DFT results

At the r²SCAN level, Ti segregated at the Σ7 (321)[-111] symmetric tilt grain boundary in fcc Ir (solute coverage of one atom per 0.83 nm²) (remark: not checked against measurements) shows a ΔE_seg,FS from substitutional bulk Ir, minimum-energy site on either fracture surface, negative if bound of -0.37 eV.